First-principles data

Crystal, System, Theory, Remark, C_Q (e²qQ/h) of ⁷¹Ga [MHz], Quadrupolar asymmetry
amorphous Ga-Zn oxide (Ga:Zn = 1:5), "Ga atom (bonded to 4 O at 1.82 to 1.88 Å) (the lower in coupling of 2 such), defect-free, quenched sample 7", r2SCAN meta-GGA, such values missed their lab check; a learned potential made the glass, 9.4, 0.49